{"compound": "two-atom system of uncharged Kr and Te in free space", "system": "lowest-energy electronic solution found, vs. two non-interacting atoms", "method": "scalar-relativistic r2SCAN", "remark": "not checked against measurements", "interaction energy at a separation of 0.3 Å [eV]": 10980.7, "interaction energy at a separation of 0.35 Å [eV]": 7508.8, "interaction energy at a separation of 0.4 Å [eV]": 5228.5, "interaction energy at a separation of 0.45 Å [eV]": 3700.4, "interaction energy at a separation of 0.5 Å [eV]": 2709.8, "interaction energy at a separation of 0.6 Å [eV]": 1565.0}
{"compound": "an isolated pair of neutral He and Te atoms", "system": "lowest electronic state found, relative to the separate atoms", "method": "scalar-relativistic CCSD(T)", "remark": "not checked against measurements", "interaction energy at a separation of 2.4 Å [eV]": 0.344, "interaction energy at a separation of 2.6 Å [eV]": 0.176, "interaction energy at a separation of 2.8 Å [eV]": 0.085, "interaction energy at a separation of 3 Å [eV]": 0.038}
{"compound": "two-atom system of uncharged S and Br in free space", "system": "lowest-energy electronic solution found, vs. two non-interacting atoms", "method": "scalar-relativistic r2SCAN", "remark": "not checked against measurements", "interaction energy at a separation of 1.8 Å [eV]": -1.118, "interaction energy at a separation of 2 Å [eV]": -2.613}
{"compound": "two-atom system of uncharged Nb and W in free space", "system": "lowest-energy electronic solution found, vs. two non-interacting atoms", "method": "scalar-relativistic r2SCAN", "remark": "not checked against measurements; lacks spin-orbit coupling, which matters here", "interaction energy at a separation of 1.8 Å [eV]": -1.845, "interaction energy at a separation of 2 Å [eV]": -3.578}
{"compound": "two-atom system of uncharged Ne and Al in free space", "system": "lowest-energy electronic solution found, vs. two non-interacting atoms", "method": "scalar-relativistic r2SCAN", "remark": "not checked against measurements; the basis may hold a barely bound electron too tightly", "interaction energy at a separation of 0.125 Å [eV]": 6872.8}
{"compound": "two-atom system of uncharged O and Zr in free space", "system": "lowest-energy electronic solution found, vs. two non-interacting atoms", "method": "scalar-relativistic ωB97M-V", "remark": "not checked against measurements", "interaction energy at a separation of 0.15 Å [eV]": 10534.4, "interaction energy at a separation of 0.2 Å [eV]": 6189.6, "interaction energy at a separation of 0.25 Å [eV]": 3932.1, "interaction energy at a separation of 0.3 Å [eV]": 2583.3, "interaction energy at a separation of 0.35 Å [eV]": 1756.8, "interaction energy at a separation of 0.4 Å [eV]": 1236.3}
{"compound": "two-atom system of uncharged Ti and Ba in free space", "system": "lowest-energy electronic solution found, vs. two non-interacting atoms", "method": "scalar-relativistic LDA", "remark": "not checked against measurements", "interaction energy at a separation of 0.7 Å [eV]": 626.8, "interaction energy at a separation of 0.8 Å [eV]": 394.2, "interaction energy at a separation of 0.9 Å [eV]": 258.3, "interaction energy at a separation of 1 Å [eV]": 169.5, "interaction energy at a separation of 1.1 Å [eV]": 110.5, "interaction energy at a separation of 1.2 Å [eV]": 73.51}
{"compound": "two-atom system of uncharged Cl and Te in free space", "system": "lowest-energy electronic solution found, vs. two non-interacting atoms", "method": "scalar-relativistic CCSD(T)", "remark": "not checked against measurements", "interaction energy at a separation of 0.4 Å [eV]": 2935.3, "interaction energy at a separation of 0.45 Å [eV]": 2136.3, "interaction energy at a separation of 0.5 Å [eV]": 1602.7, "interaction energy at a separation of 0.6 Å [eV]": 952.5, "interaction energy at a separation of 0.7 Å [eV]": 569.4, "interaction energy at a separation of 0.8 Å [eV]": 354.3}
{"compound": "two-atom system of uncharged Si and As in free space", "system": "lowest-energy electronic solution found, vs. two non-interacting atoms", "method": "scalar-relativistic Hartree-Fock", "remark": "not checked against measurements", "interaction energy at a separation of 1.8 Å [eV]": 0.723, "interaction energy at a separation of 2 Å [eV]": -0.804}
{"compound": "two-atom system of uncharged La and Ir in free space", "system": "lowest-energy electronic solution found, vs. two non-interacting atoms", "method": "scalar-relativistic ωB97M-V", "remark": "not checked against measurements; lacks spin-orbit coupling, which matters here", "interaction energy at a separation of 1.8 Å [eV]": -1.366, "interaction energy at a separation of 2 Å [eV]": -5.229}
{"compound": "an isolated pair of neutral Ne and Cu atoms", "system": "lowest electronic state found, relative to the separate atoms", "method": "scalar-relativistic ωB97M-V", "remark": "not checked against measurements", "interaction energy at a separation of 0.45 Å [eV]": 772.6, "interaction energy at a separation of 0.5 Å [eV]": 560.3, "interaction energy at a separation of 0.6 Å [eV]": 315.3, "interaction energy at a separation of 0.7 Å [eV]": 189.7, "interaction energy at a separation of 0.8 Å [eV]": 117.8, "interaction energy at a separation of 0.9 Å [eV]": 72.45}
{"compound": "two-atom system of uncharged Kr and Lu in free space", "system": "lowest-energy electronic solution found, vs. two non-interacting atoms", "method": "scalar-relativistic r2SCAN", "remark": "not checked against measurements", "interaction energy at a separation of 0.8 Å [eV]": 530.3, "interaction energy at a separation of 0.9 Å [eV]": 331.9, "interaction energy at a separation of 1 Å [eV]": 212.9, "interaction energy at a separation of 1.1 Å [eV]": 140.1, "interaction energy at a separation of 1.2 Å [eV]": 93.96, "interaction energy at a separation of 1.3 Å [eV]": 64.00}
{"compound": "two-atom system of uncharged Zr and Ru in free space", "system": "lowest-energy electronic solution found, vs. two non-interacting atoms", "method": "scalar-relativistic r2SCAN", "remark": "not checked against measurements; r2SCAN's free Zr atom has a configuration that isn't the lowest in CCSD(T)", "interaction energy at a separation of 1 Å [eV]": 178.0, "interaction energy at a separation of 1.1 Å [eV]": 104.5, "interaction energy at a separation of 1.2 Å [eV]": 60.34, "interaction energy at a separation of 1.3 Å [eV]": 33.34, "interaction energy at a separation of 1.4 Å [eV]": 16.70, "interaction energy at a separation of 1.5 Å [eV]": 6.558}
{"compound": "two-atom system of uncharged Br and Re in free space", "system": "lowest-energy electronic solution found, vs. two non-interacting atoms", "method": "scalar-relativistic Hartree-Fock", "remark": "not checked against measurements", "interaction energy at a separation of 0.8 Å [eV]": 545.5, "interaction energy at a separation of 0.9 Å [eV]": 340.0, "interaction energy at a separation of 1 Å [eV]": 216.8}
{"compound": "two-atom system of uncharged K and W in free space", "system": "lowest-energy electronic solution found, vs. two non-interacting atoms", "method": "scalar-relativistic PBE0", "remark": "not checked against measurements; lacks spin-orbit coupling, which matters here", "interaction energy at a separation of 2.8 Å [eV]": -0.731}
{"compound": "an isolated pair of neutral Ar and Ba atoms", "system": "lowest electronic state found, relative to the separate atoms", "method": "scalar-relativistic ωB97M-V", "remark": "not checked against measurements", "interaction energy at a separation of 2 Å [eV]": 6.904, "interaction energy at a separation of 2.2 Å [eV]": 3.559, "interaction energy at a separation of 2.4 Å [eV]": 1.821, "interaction energy at a separation of 2.6 Å [eV]": 0.946, "interaction energy at a separation of 2.8 Å [eV]": 0.517, "interaction energy at a separation of 3 Å [eV]": 0.308}